Computed values

compound, symmetry, system, functional, result
Ti2CCl2, P-3m1, -, r²SCAN+D3(BJ), density of states within about 0.2 eV of the Fermi level 0.306 states/eV per atom
ZrAl2Si2, P-3m1, -, r²SCAN-L, density of states within about 0.2 eV of the Fermi level 0.251 states/eV per atom
RuWO5, I4mm, -, HSE, density of states within about 0.2 eV of the Fermi level 0.178 states/eV per atom; spin polarisation near the Fermi level -99.86 %; largest spin moment on one atom 1.134 μB
cubic InCu4Sn, No. 216, -, HSE, density of states within about 0.2 eV of the Fermi level 0.196 states/eV per atom
hexagonal LaYPd4Al2, No. 187, -, r²SCAN, density of states within about 0.2 eV of the Fermi level 0.505 states/eV per atom
trigonal SrScPt2Ga2, No. 164, -, optB88-vdW, density of states within about 0.2 eV of the Fermi level 0.587 states/eV per atom
rhombohedral MoTiCN, No. 160, under 7.5 GPa pressure, r²SCAN, density of states within about 0.2 eV of the Fermi level 0.360 states/eV per atom; mean Fermi velocity 5.619 10⁵ m/s
In2B2P3As, P-4m2, -, TPSS, density of states within about 0.2 eV of the Fermi level 0.113 states/eV per atom
trigonal ZrTi2S3Se3, No. 156, -, rVV10, density of states within about 0.2 eV of the Fermi level 0.271 states/eV per atom; shear modulus (Hill average) 23.56 GPa; Young's modulus (Hill average) 58.59 GPa; elastic constant C11 111.7 GPa; elastic constant C12 24.87 GPa; elastic constant C13 14.48 GPa
YTaAs, I4/mmm, +1.5% biaxial strain in the (001) plane, optB88-vdW, "density of states within about 0.2 eV of the Fermi level 0.660 states/eV per atom; energy relative to the unstrained cell 7.001 meV/atom; mean in-plane stress, positive in tension 3.560 GPa"
cubic LiMgPtP, No. 216, -, r²SCAN, density of states within about 0.2 eV of the Fermi level 0.115 states/eV per atom
tetragonal In2SbTe, No. 123, -, TM, density of states within about 0.2 eV of the Fermi level 0.337 states/eV per atom; mean Fermi velocity 9.830 10⁵ m/s